DFT results

Q: What does r2SCAN give for N on O's site next to a vacancy of Sc in cubic Sc2O3 (space group Ia-3) (charge +2, C1 symmetry, atom: the defect's N, with 2 O as neighbours)?
A: The on-site force constant (stiffest axis, with all other atoms held) is 53.5 eV/Å², the on-site force constant (middle axis, with all other atoms held) is 49.8 eV/Å² and the on-site force constant (softest axis, with all other atoms held) is 2.92 eV/Å².

Q: What does RPBE//rev-vdW-DF2 give for the surface reaction Al(CH₃)₃Cl(ads) + Rh(PF₃)₂(ads) → Rh(CH₃)(PF₃)₂(ads) + Al(CH₃)₂Cl(ads) on Rh(111) (remark: a pose with a barely broken bond is lower; a lower path, on which other bonds change too, may exist; only an estimate, as no saddle converged)?
A: The activation barrier from the separately adsorbed reactants is 1.08 eV.